Calculations on holes in Ba2ZnSbN (space group P21/m) with HSE06 with spin–orbit coupling yield a Seebeck coefficient at 900 K and a carrier concentration of 1e+18 cm⁻³ of 523 uV/K, a Seebeck coefficient at 900 K and a carrier concentration of 1e+19 cm⁻³ of 392 uV/K, a Seebeck coefficient at 900 K and a carrier concentration of 1e+20 cm⁻³ of 199 uV/K and a Seebeck coefficient at 900 K and a carrier concentration of 1e+21 cm⁻³ of 48 uV/K.
Calculations on valence-band holes in SnBrCl (space group Pnma, orthorhombic) with r2SCAN with spin–orbit coupling yield a Seebeck coefficient at 900 K and a carrier concentration of 1e+18 cm⁻³ of 787 uV/K, a Seebeck coefficient at 900 K and a carrier concentration of 1e+19 cm⁻³ of 588 uV/K, a Seebeck coefficient at 900 K and a carrier concentration of 1e+20 cm⁻³ of 390 uV/K and a Seebeck coefficient at 900 K and a carrier concentration of 1e+21 cm⁻³ of 195 uV/K.
With r2SCAN with spin–orbit coupling, we obtain for mobile electrons in cesium strontium chloride (space group P4/mbm, tetragonal) a Seebeck coefficient at 900 K and a carrier concentration of 1e+18 cm⁻³ of -530 uV/K, a Seebeck coefficient at 900 K and a carrier concentration of 1e+19 cm⁻³ of -334 uV/K and a Seebeck coefficient at 900 K and a carrier concentration of 1e+20 cm⁻³ of -157 uV/K.
With HSE06 with spin–orbit coupling, we obtain for holes in La3Ga3Al2SnO14 (space group P321) a Seebeck coefficient at 900 K and a carrier concentration of 1e+18 cm⁻³ of 835 uV/K, a Seebeck coefficient at 900 K and a carrier concentration of 1e+19 cm⁻³ of 636 uV/K, a Seebeck coefficient at 900 K and a carrier concentration of 1e+20 cm⁻³ of 438 uV/K and a Seebeck coefficient at 900 K and a carrier concentration of 1e+21 cm⁻³ of 241 uV/K.
Calculations on valence-band holes in Sr₃Al₂P₄ (strontium aluminum phosphide) (space group C2/c, monoclinic) with HSE06 with spin–orbit coupling yield a Seebeck coefficient at 900 K and a carrier concentration of 1e+18 cm⁻³ of 586 uV/K, a Seebeck coefficient at 900 K and a carrier concentration of 1e+19 cm⁻³ of 389 uV/K, a Seebeck coefficient at 900 K and a carrier concentration of 1e+20 cm⁻³ of 202 uV/K and a Seebeck coefficient at 900 K and a carrier concentration of 1e+21 cm⁻³ of 71 uV/K.
With r2SCAN with spin–orbit coupling, we obtain for mobile electrons in Ba₂Sr₃CaMg₂Si₄O₁₆ (space group Pm, monoclinic) a Seebeck coefficient at 900 K and a carrier concentration of 1e+18 cm⁻³ of -535 uV/K, a Seebeck coefficient at 900 K and a carrier concentration of 1e+19 cm⁻³ of -339 uV/K, a Seebeck coefficient at 900 K and a carrier concentration of 1e+20 cm⁻³ of -160 uV/K and a Seebeck coefficient at 900 K and a carrier concentration of 1e+21 cm⁻³ of -81 uV/K.
With HSE06 with spin–orbit coupling, we obtain for mobile electrons in beta-strontium imide a Seebeck coefficient at 900 K and a carrier concentration of 1e+18 cm⁻³ of -676 uV/K, a Seebeck coefficient at 900 K and a carrier concentration of 1e+19 cm⁻³ of -478 uV/K, a Seebeck coefficient at 900 K and a carrier concentration of 1e+20 cm⁻³ of -284 uV/K and a Seebeck coefficient at 900 K and a carrier concentration of 1e+21 cm⁻³ of -116 uV/K.
Calculations on mobile electrons in ZnInGeAs₃ (space group Cm, monoclinic) with r2SCAN with spin–orbit coupling (remark: The undoped crystal's own electrons and holes change the coefficient by 10 μV/K or more up to 10¹⁸ per cm³ at 300 K, up to 10¹⁹ at 600 K and up to 10²⁰ at 900 K, and the second set's often at heavier doping and lower temperature too. Those values hang on the gap, and on giving electrons and holes the same relaxation time. r2SCAN usually makes a gap too narrow. HSE06 gives these bands a gap of 0.25 eV) yield a Seebeck coefficient at 900 K and a carrier concentration of 1e+18 cm⁻³ of -64 uV/K, a Seebeck coefficient at 900 K and a carrier concentration of 1e+19 cm⁻³ of -97 uV/K and a Seebeck coefficient at 900 K and a carrier concentration of 1e+20 cm⁻³ of -152 uV/K.